First-principles data

cubic scandia in Ia-3, Mg incorporated on the Sc sublattice (Mg(Sc)), Sc site with 6 O ligands, mean bond length 2.12 Å, net spin moment 1 μB when the charge is 0 and 0 μB when it is -1, metastable geometry at charge 0
functional: DD-r²SCAN
remark: the same atoms are lower as another defect; such values missed their lab check
effective vibrational energy ħΩ of the charge 0 state along the 0/-1 configuration coordinate: 42 meV
relaxation energy in charge state -1, from the equilibrium geometry of charge state 0: 1.55 eV
Huang–Rhys S of the final charge state -1 after a vertical transition at the geometry of charge state 0: 28
effective vibrational energy ħΩ of the charge -1 state along the 0/-1 configuration coordinate: 51 meV
photoluminescence linewidth at 0 K for recombination of a conduction-band electron with the defect in charge state 0: 0.68 eV

cubic yttria, Cu incorporated on the Y sublattice (Cu(Y)), yttrium site having 6 oxygen neighbours, mean distance 2.28 Å, excess of spin-up over spin-down worth 2 μB at charge +2 and 1 μB at charge +1
functional: r2SCAN meta-GGA
remark: the same atoms are lower as another defect; the spin is unsure; one charge would lose its carrier to a band; such values missed their lab check
effective vibrational energy ħΩ of the charge +2 state along the +2/+1 configuration coordinate: 24 meV
relaxation energy in charge state +1, from the equilibrium geometry of charge state +2: 0.79 eV
Huang–Rhys S of the final charge state +1 after a vertical transition at the geometry of charge state +2: 18
effective vibrational energy ħΩ of the charge +1 state along the +2/+1 configuration coordinate: 35 meV
photoluminescence linewidth at 0 K for recombination of a conduction-band electron with the defect in charge state +2: 0.46 eV

anatase titania, Sc incorporated on the Ti sublattice (Sc(Ti)), N↑ − N↓ equivalent to 0 μB at q = +1 and 1 μB at q = 0
functional: r2SCAN meta-GGA
remark: the same atoms are lower as another defect; the spin is unsure; may be a broken-symmetry spin state; such values missed their lab check
effective vibrational energy ħΩ of the charge +1 state along the +1/0 configuration coordinate: 33 meV
relaxation energy in charge state 0, from the equilibrium geometry of charge state +1: 0.99 eV
Huang–Rhys S of the final charge state 0 after a vertical transition at the geometry of charge state +1: 20
effective vibrational energy ħΩ of the charge 0 state along the +1/0 configuration coordinate: 43 meV

monoclinic zirconium dioxide, Sr incorporated on the Zr sublattice (Sr(Zr)), net magnetization 2 μB (q = +2), 1 μB (q = +1), metastable geometry for q = +1
functional: r2SCAN meta-GGA
remark: the same atoms are lower as another defect; one charge would lose its carrier to a band; such values missed their lab check
effective vibrational energy ħΩ of the charge +2 state along the +2/+1 configuration coordinate: 20 meV
relaxation energy in charge state +1, from the equilibrium geometry of charge state +2: 0.55 eV
Huang–Rhys S of the final charge state +1 after a vertical transition at the geometry of charge state +2: 10
effective vibrational energy ħΩ of the charge +1 state along the +2/+1 configuration coordinate: 41 meV
photoluminescence linewidth at 0 K for recombination of a conduction-band electron with the defect in charge state +2: 0.50 eV